First-principles data

ωB97M-V//PBE0-D3(BJ) run on gas-phase reaction Mo(PF3)6 → Mo(PF3)5 + PF3 (remark: this method missed its lab check) finished: Gibbs free energy of reaction at 700 K and 1 bar = 28 kJ/mol
ωB97M-V//PBE0-D3(BJ) run on gas-phase reaction InF3(SMe2) → InF3 + Me2S (remark: this method missed its lab check) finished: Gibbs free energy of reaction at 700 K and 1 bar = 19 kJ/mol